First-principles data

optB88-vdW//rev-vdW-DF2 predicts that the reaction cyclo[CH(CH2CH3)CH2CH2CH2CH2CH2]* → cyclo[C(CH2CH3)CH2CH2CH2CH2CH2]* + H* on Ru(10-15) (remark: the same calculation in rev-vdW-DF2 missed its lab check) has an activation barrier from the adsorbed reactant of 0.71 eV and an energy of the transition state relative to the gas-phase reactant of -0.50 eV.

optB88-vdW//rev-vdW-DF2 predicts that the reaction H2* → 2 H* on Mo(110) precovered with 1.1 PhEt per nm² (1.75 nm² cell, PhEt: ethylbenzene) (remark: the same calculation in rev-vdW-DF2 missed its lab check on clean surfaces' barriers; it may split as it lands) has an activation barrier from the adsorbed reactant of 0.07 eV.

r²SCAN+rVV10//rev-vdW-DF2 gives the O-transfer step from adsorbed CH2CCCHCHCHCO to the Rh(211) surface, CH2CCCHCHCHCO* → CH2CCCHCHCHC* + O* (remark: the same calculation in rev-vdW-DF2 missed its lab check; the slab's lower magnetic state isn't used) an activation barrier from the adsorbed reactant of 0.83 eV.

optB88-vdW//rev-vdW-DF2 predicts that C–O bond scission in cyclo[CH(O)CHCHCHCH]* to give C5H5* and O* on Ir(111) (remark: the same calculation in rev-vdW-DF2 missed its lab check) has an activation barrier from the adsorbed reactant of 1.03 eV.